- GaAgCa2Te4 (space group I-42m, tetragonal): DFT-PBEsol (remark: doubtful) static k value 9.4